DFT results

| compound | system | functional | remark | log10 of the uptake rate on Ru(0001) over that on SiOCH (250 °C) | log10 of the uptake rate on Ru(0001) over that on SiOCH (350 °C) |
|---|---|---|---|---|---|
| bare Ru(0001) versus methylated amorphous SiO2 (a model of SiOCH), with 2.8 Si-CH3 and 1.4 OH per nm² | initial uptake of bis(ethylcyclopentadienyl)ruthenium after the inhibitor benzotriazole (100 Pa; a layer with a one-molecule gap in each cell wherever it stays), precursor pressure of 10 Pa | transition-state theory on optB88-vdW//r2SCAN+rVV10 (no better than guessing on published processes) | r2SCAN+rVV10 missed its lab check on sticking probabilities; first steps on ideal surfaces, not a film's selectivity; one patch of a glass that a learned potential made; the slab may have a lower form; this approach missed its lab check on selectivity; uptake on Ru(0001) may be too high; uptake on SiOCH may be too high | 14.7 | 12.4 |